First-principles data

compound & symmetry & case & theory & remark & result \\
\hline
W₄S₇Se & P3m1 & (0001) biaxial strain, ε∥ = +2.4%, ε⊥ = 0 & PBE+D3(BJ) & doubtful & mean electronic relative permittivity 12.02 \\
gallium aluminum nitride Ga₃AlN₄ & P-43m & +1.6% (001) biaxial strain & RPBE & without LO-TO splitting & highest zone-center phonon 660 cm-1 \\
Al3InP4 & P-43m & +1% biaxial strain in the (001) plane & GW (G₀W₀@PBEsol) & - & theoretical smallest direct gap 2.147 eV \\
V2S3Se & P-3m1 & - & PBE+D3(BJ) & - & density 4.486 g/cm³; mean distance to the nearest neighbour 2.361 Å; lattice constant a 3.175 Å; lattice constant c 23.50 Å \\